Simulation summary

Q: What does r2SCAN+rVV10 give for monoclinic indium selenide (In6Se7) (P2_1/m, no. 11)?
A: The elongation of the crystal's equilibrium form is 1.06, the Wulff shape flatness is 1.289, the surface area fraction of the dominant form on the equilibrium crystal shape is 26 %, the mean surface energy of the equilibrium morphology is 0.42 J/m², the formation energy of a 5 nm nanoparticle is -0.555 eV per atom and the particle sphericity from the Wulff construction is 0.91.

Task: estimate the r2SCAN result for Nb2CoGa3 (P63/mmc).
Answer: G-modulus 105 GPa and Young's modulus 262 GPa

Q: What does r2SCAN give for tetragonal lanthanum silver antimonide (LaAgSb2) (P4/nmm, no. 129) (remark: +1.49 eV on another face)?
A: The energy of adsorption of OOH (r²SCAN meta-GGA) is 2.41 eV.

Q: What does r2SCAN give for cubic intermetallic CoNi7 (Fm-3m, no. 225)?
A: The largest site-resolved magnetic moment is 1.96 μ_B, the magnetization is 0.95 T, the absolute value of the spin polarization at E_F is 72 % and the energy gain of the FM state over the most stable alternative spin configuration is 38 meV per magnetic atom.

In experiments on SnO2 (tetragonal, P42/mnm), the density is 6.9 g/cm³.
Task: estimate the r2SCAN+U result for rutile SnO2 (treated as non-magnetic).
Answer: mass density 6.90 g/cc

Q: What does r2SCAN give for the (230) face of triclinic ZrBe8Sn7As12P4 (P1, no. 1) (remark: may be polar)?
A: The surface energy per unit area is 0.90 J/m².

Task: estimate the r2SCAN result for Mn2VAl (Fm-3m).
Answer: E_f -0.36 eV per atom

Task: estimate the r2SCAN result for tetragonal potassium strontium niobium oxide (KSrNb2O6) (P4/mmm, no. 123).
Answer: average volume per atom 12.9 Å³ per atom

Q: What does r2SCAN give for monoclinic niobium technetium carbide (Nb2Tc2C3) (C2/m, no. 12)?
A: The net magnetic moment μ is 0.00 μ_B/atom.

Q: What does r2SCAN+rVV10 give for monoclinic BiB3O6 (C2, no. 5)?
A: The G-modulus is 38 GPa and the Young's modulus is 92 GPa.

Task: estimate the r2SCAN+rVV10 result for Cd2Ir2O7 (Fd-3m).
Answer: average volume per atom 11.7 Å³ per atom

Q: What does RPA, on RPBE's structures give for the (11-20) face of hexagonal intermetallic Ni2Sn (P6_3/mmc, no. 194) (sites: 1)?
A: The H adsorption energy (RPA) is -0.65 eV, the S adsorption energy (RPA) is -1.78 eV and the E_ads(H) − E_ads(S) (RPA) is 1.13 eV.

Q: What does r2SCAN give for LiNi2Se2 (P-3m1)?
A: The G-modulus is 21 GPa and the Young's modulus is 57 GPa.

Q: What does r2SCAN give for orthorhombic intermetallic Ta5Au (Cmmm, no. 65)?
A: The E_f is -0.03 eV per atom.

Q: What does r2SCAN give for rhombohedral Zr12Cu12O4S (R3m, no. 160) (treated as non-magnetic)?
A: The E_f is -0.96 eV per atom.

Q: What does r2SCAN+rVV10 give for C40 HfSn2?
A: The net magnetic moment μ is 0.00 μ_B/atom.